Formula; Space group; Functional; Birefringence; Refractive index (RI)
CsBaCoF6; F-43m, #216; r2SCAN+U, of the electrons alone, at long wavelengths; 0.000; 1.568
AgScS2; R3m, #160; HSE06+D3, of the electrons alone, at long wavelengths; 0.070; 2.611
LaMoO4; C2/c, #15; HSE06, on the structure from r2SCAN+U, of the electrons alone, at long wavelengths; 0.124; 2.153
Li2VSiO5; P4/nmm; HSE06, on the structure from r2SCAN+U, of the electrons alone, at long wavelengths; 0.044; 1.785
Mg3TeO6; R-3, #148; r2SCAN, of the electrons alone, at long wavelengths; 0.014; 1.763
Y2ZrO5; C2/c, #15; r2SCAN, of the electrons alone, at long wavelengths; 0.077; 2.042
Ho3WO7; C2221; HSE06, on the structure from r2SCAN+U, of the electrons alone, at long wavelengths; 0.044; 2.055
CuAlGeSe4; I-4; r2SCANh, of the electrons alone, at long wavelengths; 0.045; 2.702